Simulation summary

## Ge1 Pt1 Rh1 (F-43m)
r2SCAN+rVV10 results
average DOS within approximately ±0.4 eV of the Fermi level: 0.332 states/eV per atom

## Al2 Ba1 Mg1 Si1 (Imm2)
HISS results
average DOS within approximately ±0.4 eV of the Fermi level: 0.226 states/eV per atom